Computed values

| Formula | System | Method | Remark | Shortest bond from adsorbate O to surface Ti [Å] |
|---|---|---|---|---|
| Hf(MeCp)2Me(OMe) adsorbed on TiN(111), with a full layer of O in the places of the next N | coverage 0.68 per nm², intact | vdW-DF2 | an idealized termination; a bond of the surface opens | 1.99 |